Computed values

Q: What does r2SCAN meta-GGA give for an O atom (bonded to 4 In; 3.44 Å from the defect) at an O vacancy holding one H (charge -1; as H on metal; the missing O was bonded to 4 In; nearest metals In at 1.7 Å, In at 2.4 Å, In at 2.5 Å, In at 2.5 Å and Zn at 2.8 Å) in non-crystalline In-Zn oxide of metal composition In:Zn = 2:1 (remark: not checked against measurements; a learned potential made the glass; it may ionize in a larger cell; metals trap two of the electrons, and in HSE06 such forms are almost never as stable as charge +1; includes a lasting rearrangement of the glass; without the cell's charged background, about 0.2 eV higher per unit of positive charge; with the core hole its sign may differ)?
A: The O 1s binding energy shift in the initial-state approximation, relative to the O mean in the pristine film is -0.35 eV and the initial-state O 1s core-level shift (CLS) from the same atom's binding energy in the pristine structure is 0.04 eV.

Q: What does r2SCAN meta-GGA give for the complex formed by a phosphorus-on-silicon substitution and a vacancy on the zirconium sublattice (P_Si–V_Zr) in zircon-type ZrSiO4 (charge -1, atom: O with 1 O at 1.49 Å and 1 Si at 1.70 Å, 1.9 Å from the defect)?
A: The net Bader charge on O in the ground state is -0.79 e and the shift in the QTAIM atomic charge of O from its value in the defect-free crystal is 0.69 e.

Q: What does r2SCAN+rVV10 give for a surface Cu atom (bonded to 9 Cu, and to Cl of the adsorbate; 0.1 Å above the adsorbate-free surface's top heavy atom) beside intact adsorbed CH3Cl on bare Cu(111) (coverage 1.14 per nm²)?
A: The smallest bonded Cu–Cu distance is 2.54 Å, the maximum bond distance r_max(Cu–Cu) is 2.55 Å and the surface–adsorbate Cu–Cl bond length is 2.52 Å.

Task: estimate the r2SCAN ΔSCF on r2SCAN+rVV10 geometries result for a C atom (in C3H9O5Si; bonded to 3 H and O; one of 3 alike) of the adsorbed product of the step O-SiMe(OMe)2* + O3 → O-Si(OMe)2(OOOMe)* (earlier: SiMe(OMe)3 binds at O-H and loses OMe as MeOH) on α-cristobalite SiO2(101) with 4.9 single silanols per nm² (coverage 0.61 per nm²) (remark: its lab check passed, but had no case like this; the product may have lower forms).
Answer: E_B(C 1s) (adsorbate-free surface E_vac = 0, calibrated to one experimental line) 292.46 eV

Task: estimate the r2SCAN+rVV10 result for the reaction Cl* + H* → HCl(g) (recombinative desorption) at two top atoms that face each other across a trough (In-Cl and Sb-H) on InSb (110) surface, otherwise clean (1.80 nm² surface cell) (remark: this method missed its lab check on barriers).
Answer: E_act 0.42 eV, reverse barrier height with respect to the products in their adsorbed state 0.10 eV and overall barrier height, largest energy difference between any state and a later, higher one, counting desorption 0.79 eV

Q: What does ωB97X-D3(BJ) give for the gas-phase ligand exchange WH3Cl3 + SiH4 → WH4Cl2 + SiH3Cl?
A: The reaction entropy change ΔS at 298 K and a pressure of 1 bar is 25.7 J/(mol K) and the vibrational zero-point term in Δ_rH is 1.9 kJ/mol.

Task: estimate the r2SCAN+rVV10 on rev-vdW-DF2 geometries result for an ordered monolayer of the thiol C6HF5S (R-SH → RS* + H*, R = pentafluorophenyl, H* on a surface anion) on uncoated wurtzite-phase ZnO (10-10) (molecular coverage 2.39 nm⁻², 2 per periodic cell) (remark: not checked against measurements).
Answer: SAM formation energy per molecule vs the unfunctionalized surface and gas-phase precursor (negative if exothermic) -2.50 eV

Q: What does optB88-vdW//rev-vdW-DF2 give for atomic Cu adsorbed on Al-terminated θ-CuAl2(001) precovered with 6.2 C2H5 per nm² (surface cell area 1.46 nm²) (remark: the same calculation in rev-vdW-DF2 missed its lab check on clean surfaces; the surface itself rearranges; the layer rearranges into a lower form than its reference; an adsorbed atom has sunk below the surface)?
A: The E_form relative to bulk Cu is -0.10 eV and the weakening of adsorption relative to the clean surface (positive if weaker) is -0.47 eV.

Q: What does r2SCAN ΔSCF on r2SCAN+rVV10 geometries give for an F atom (bonded to Hf of the surface) of reacted SiF4 (split into F3Si (on Hf and O) and F (on Hf)) on surface-fluorinated monoclinic HfO2(001) bearing 7.6 bridging fluorine atoms per square nanometer (at a coverage of 0.95/nm²) (remark: not checked against measurements; one of several forms of this termination; the surface is metastable, as it has a lower form; other products may be lower)?
A: The F 1s binding energy shift relative to F bonded to Si in gas-phase SiF4 is -4.68 eV, the F 1s binding-energy shift excluding final-state relaxation, relative to F bound to Si in gaseous SiF4 is -2.00 eV and the electronic relaxation part of the fluorine 1s XPS shift, referenced to F attached to Si in SiF4 vapour is -2.68 eV.

Task: estimate the HSE06 hybrid DFT result for an N atom (bonded to 1 C at 1.56 Å and 2 Si at 1.77 to 1.80 Å; bonded to the added C; 1.1 Å into the 4H-SiC from the interface) at C on Si's site (charge 0; 2.3 Å into the 4H-SiC from the interface) in a stack of nitrided SiO2/4H-SiC(11-20) (remark: one small model of the interface).
Answer: ground-state intrinsic atomic orbital charge q_IAO of N -0.83 e

Task: estimate the RPBE//rev-vdW-DF2 result for atomic O on O-precovered Ru(10-15) (8.9 O/nm²) (surface cell area 1.69 nm²) (remark: the same calculation in rev-vdW-DF2 missed its lab check on clean surfaces; the layer rearranges into a lower form than its reference; the search may have missed a lower arrangement of the layer).
Answer: E_form using H2O gas and H2 gas as references 0.83 eV

Q: What does r2SCAN + T-matrix and Boltzmann transport give for interstitial Al in ZnInGaO4 (R3m) (ordered model, charge +3, no free-carrier scattering, 1e20 defects/cm³, averaged over directions) (remark: this method missed its lab check on dopants that give free carriers; the defect's scattering is probably a little low; the real, disordered material conducts heat much less well)?
A: The lattice thermal conductivity κ_L at room temperature for a boundary mean free path of 20 nm is 4.15 W/mK, the lattice thermal conductivity κ_L at room temperature for a boundary mean free path of 100 nm is 6.25 W/mK and the lattice thermal conductivity κ_L at room temperature for a boundary mean free path of 1000 nm is 9.81 W/mK.

Task: estimate the rev-vdW-DF2//r2SCAN+rVV10 result for bare Si(111)-(2×2) with adatoms and rest atoms, with adsorbed HBr (coverage 0.65 per nm², reacted: split into Br (on Si) and H (on Si), 1 Br-H bond opened) (remark: the same calculation in r2SCAN+rVV10 missed its lab check; other products may be lower).
Answer: adsorption energy of the reacted state relative to the gas-phase molecule (negative if exothermic) -2.47 eV

Task: estimate the optB88-vdW//rev-vdW-DF2 result for the reaction Pt(cyclo[CCHCHCHCH])* → Pt* + cyclo[CCHCHCHCH]* on Pt(111) (remark: the same calculation in rev-vdW-DF2 missed its lab check; an adsorbate's ring lies on the surface, and has nearly left its metal; the saddle has no imaginary mode on a rigid slab).
Answer: E_TS − E_IS, with the adsorbed reactant as initial state 0.92 eV

Q: What does PBEsol on HSE06 geometries give for Be on Si's site in 4H-SiC (P63mc) (4H polytype, charge -1, spin 1/2, on the hexagonal site of Si, about Cs symmetry, nucleus: Si with 4 C at 1.85 to 1.90 Å, 1.85 Å from the atom with the most spin, mean of 2 alike) (remark: the isotropic part lacks core polarization)?
A: The ²⁹Si a_iso is 17.6 MHz and the b(²⁹Si) (A∥ = a + 2b) is 0.31 MHz.

Task: estimate the r2SCAN meta-GGA result for a Zn atom (bonded to 4 O; 3.97 Å from the defect) at an O vacancy holding one H (charge -1; as H on metal; the missing O was bonded to 1 In and 2 Zn; nearest metals Zn at 1.8 Å, In at 2.4 Å, Zn at 2.4 Å, In at 3.4 Å and Zn at 3.7 Å) in amorphous In-Zn oxide (In:Zn = 1:1) (remark: not checked against measurements; a learned potential made the glass; it may ionize in a larger cell; metals trap two of the electrons, and in HSE06 such forms are almost never as stable as charge +1; without the cell's charged background, about 0.2 eV higher per unit of positive charge; with the core hole its sign may differ).
Answer: Zn 1s binding energy shift in the initial-state approximation, relative to the Zn mean in the pristine film -0.35 eV and initial-state Zn 1s core-level shift (CLS) from the same atom's binding energy in the pristine structure 0.10 eV